Computed values

| Compound | Space group | System | Theory | Remark | Result |
|---|---|---|---|---|---|
| NbGeC2 | #156 | -1% biaxial strain in the (0001) plane | rev-vdW-DF2 | - | density of states within about 0.4 eV of the Fermi level 0.336 states/eV per atom |
| BaBiPS4 | #12 | on the lattice of BaBiBS4 | PBEsol | - | density of states within about 0.4 eV of the Fermi level 0.219 states/eV per atom |
| Ru2NiCuAl2 | P4mm | -1% uniaxial strain along [100] | r2SCAN | - | density of states within about 0.4 eV of the Fermi level 0.815 states/eV per atom; energy relative to the unstrained cell 0.557 meV/atom; uniaxial stress, positive in tension -1.519 GPa |
| Nb7C2N5 | Immm | Immm order with 48% unlike pairs | PBEsol | - | density of states within about 0.4 eV of the Fermi level 0.458 states/eV per atom |
| RuBi2O6 | C2/m | +1.6% biaxial strain in the (100) plane | PBEsol | - | density of states within about 0.4 eV of the Fermi level 0.355 states/eV per atom; energy relative to the unstrained cell 4.700 meV/atom; mean in-plane stress, positive in tension 3.789 GPa |
| Ba3MnSb2O6 | #164 | at 3 GPa | r2SCAN | - | density of states within about 0.4 eV of the Fermi level 0.174 states/eV per atom; spin polarisation near the Fermi level 25.28 %; largest spin moment on one atom 4.341 μB |
| La3Ni2Sn7 | #65 | - | r2SCAN | - | density of states within about 0.4 eV of the Fermi level 0.396 states/eV per atom |
| Ba3FeSn2O9 | #164 | at 2.5 GPa | LDA+U | - | density of states within about 0.4 eV of the Fermi level 0.326 states/eV per atom; spin polarisation near the Fermi level 27.52 %; largest spin moment on one atom 3.818 μB |
| IrRhPt4Al8 | #10 | - | LDA | - | density of states within about 0.4 eV of the Fermi level 0.167 states/eV per atom |
| TaV3Co4Ge4 | #2 | - | PBEsol | - | density of states within about 0.4 eV of the Fermi level 0.822 states/eV per atom; energy relative to the Pm order 0.217 meV/atom |
| Fe7Mo6 μ phase | - | - | PBEsol | doubtful | density of states within about 0.4 eV of the Fermi level 1.190 states/eV per atom; spin polarisation near the Fermi level -6.81 %; largest spin moment on one atom 1.159 μB |
| Zr2NiSi3 | Fmmm | - | r2SCAN | - | density of states within about 0.4 eV of the Fermi level 0.259 states/eV per atom |
| Re3FeCo4 | #139 | - | PBEsol+SOC | doubtful | density of states within about 0.4 eV of the Fermi level 1.031 states/eV per atom; largest spin moment on one atom 1.915 μB; largest orbital moment on one atom, in size 0.093 μB |
| RuZr5N5 | C2/m | +1.5% uniaxial strain along [100] | r2SCAN | - | density of states within about 0.4 eV of the Fermi level 0.521 states/eV per atom; uniaxial stress, positive in tension 2.662 GPa |
| SrRh2SiGe | #42 | Fmm2 order | r2SCAN | - | density of states within about 0.4 eV of the Fermi level 0.317 states/eV per atom; energy relative to the I4mm order -0.564 meV/atom |
| Ba3La6CoCu2 | #162 | P-31m order with 33% unlike pairs | r²SCAN+rVV10 | - | density of states within about 0.4 eV of the Fermi level 1.438 states/eV per atom; energy relative to the P-31m order with 67% unlike pairs 10.31 meV/atom |
| Pb7SiC4 | #156 | - | HSE12 | - | density of states within about 0.4 eV of the Fermi level 0.239 states/eV per atom |
| Ge3Si6C5 | #160 | - | r²SCAN+rVV10 | - | density of states within about 0.4 eV of the Fermi level 0.237 states/eV per atom |
| TaNbS4 | P-3m1 | -2% biaxial strain in the (0001) plane | HSE12s | - | density of states within about 0.4 eV of the Fermi level 0.565 states/eV per atom |
| Zr6O3N | #148 | - | r2SCAN | - | density of states within about 0.4 eV of the Fermi level 0.376 states/eV per atom; energy relative to the R3 order 3.224 meV/atom |
| VSn2Pt2S10 | #164 | on the lattice of VSn2Pt2Se10 | rev-vdW-DF2 | - | density of states within about 0.4 eV of the Fermi level 0.286 states/eV per atom; spin polarisation near the Fermi level 64.85 %; largest spin moment on one atom 1.390 μB |
| MgAlSc8Cd2Zn4 | P2/m | - | PBEsol | - | density of states within about 0.4 eV of the Fermi level 0.843 states/eV per atom |
| CoNi12Cu3 | #123 | - | LDA | - | density of states within about 0.4 eV of the Fermi level 1.495 states/eV per atom; spin polarisation near the Fermi level -47.40 %; largest spin moment on one atom 1.657 μB |
| In5C3P | P63mc | - | HSE06 | - | density of states within about 0.4 eV of the Fermi level 0.037 states/eV per atom |